| Compound | Space group | Functional | Remark | Bulk modulus [GPa] |
|---|---|---|---|---|
| monoclinic YInSe₂S | Cm | PET-MAD-S 1.6+D3(BJ) (machine-learned potential) | - | 36 |
| ZrAg2In | P4mm | GGA-PBEsol | - | 109 |
| rhombohedral Ba₂Pd₆GaAs | R-3m | PET-MAD-S 1.6 (machine-learned potential) | - | 91 |
| monoclinic Ba₂Ca₃Ag₂ | C2/m | rev-vdW-DF2 | doubtful: it relaxed to a cell whose proportions differ from the given one's by over 8% | 20 |
| monoclinic InGa₃BNP₄ | Cm | PET-MAD-S 1.6 (machine-learned potential) | - | 97 |
| Sr3Al2SnGe | Imm2 | GGA-PBEsol | - | 41 |
| cubic ordered Ta₀.₇₅Nb₀.₂₅B | Pm-3m | PET-OMat-S (machine-learned potential) | - | 242 |
| monoclinic Y₂Lu₂As₂SbBi | P2/m | PET-OMat-S (machine-learned potential) | - | 66 |